compound; system; functional; remark; min. d(Zn–Ru), adsorbate Zn to surface Ru [Å]; min. d(C–Ru), adsorbate C to surface Ru [Å]; largest change in Zn-C bond length on adsorption [Å]; largest change in C-H bond length on adsorption [Å]; largest change in C–C bond distance upon adsorption [Å]
ZnEt2 adsorbed on bare Ru(10-10); coverage 1.09 per nm², intact; r2SCAN+rVV10; at best metastable, as a reacted form is lower in r2SCAN+rVV10; 2.54; 2.34; 0.178; 0.021; -0.010